| formula | case | method | remark | ¹⁷O C_Q [MHz] |
|---|---|---|---|---|
| amorphous InGaO_x (In/Ga = 3/1) | O atom (bonded to 1 In and 2 Ga; to 2 In and 1 Ga without the defect; 2.46 Å from the defect) at an O vacancy with one H 3.7 Å away (charge -1; as H on metal; the missing O was bonded to 2 In and 1 Ga; the metals nearest to the vacant site are In at 2.0 Å, In at 2.0 Å, In at 3.4 Å, In at 3.4 Å and In at 3.5 Å) | LAK on r²SCAN geometries | such values missed their lab check; a learned potential made the glass; metals trap two of the electrons, and in HSE06 such forms are almost never as stable as charge +1 | 5.15 |
| amorphous In-Zn oxide (In:Zn = 2:1) | O atom (bonded to 2 In and 2 Zn; 3.43 Å from the defect) at interstitial H (charge -1; as a hydroxyl; nearest metals Zn at 2.4 Å, Zn at 2.5 Å, Zn at 2.5 Å, Zn at 2.6 Å and In at 3.0 Å) | HSE06 on r²SCAN geometries | such values missed their lab check; a learned potential made the glass; it may ionize in a larger cell; metals trap two of the electrons, and in HSE06 such forms are almost never as stable as charge +1 | 1.43 |